PBE predicts that N_O (4-fold site) in ordered In0.5Al1.5O3 in R3, rhombohedral (doped with 16.7% nitrogen) has a net spin magnetic moment per cell of 1 μ_B and a max. atomic spin moment ms of 0.512 μ_B.
PW91 predicts that a neutral Si-on-Ru antisite in FeSi-type RuSi in P213 (32-atom cell) (remark: doubtful) has a net spin magnetic moment per cell of 0.333 μ_B and a max. atomic spin moment ms of 0.033 μ_B.
PBEsol predicts that Mn_Si in Ge5Si in P63mc, hexagonal (site fraction 1/6) (remark: doubtful: the moment doesn't fit the electron count, so bands are partly filled on this k-mesh) has a net spin magnetic moment per cell of 3.251 μ_B and a max. atomic spin moment ms of 3.338 μ_B.
PBEsol gives a neutral Cu interstitial in In2Si2O7 in C2/m (33-atom cell) (remark: doubtful) a net spin magnetic moment per cell of 0.333 μ_B and a max. atomic spin moment ms of 0.082 μ_B.